Crystal	Symmetry	Functional	Calculated smallest direct gap [eV]
Mo3WS6Se2	P3m1	PBE+D3(BJ)	0.818